Crystal, Space group, Theory, Second-order elastic constant C13 [GPa], Second-order elastic constant C33 [GPa], Second-order elastic constant C44 [GPa], νH
Sc2SSe2, R3m, vdW-DF2, 10.91, 37.05, 6.28, 0.281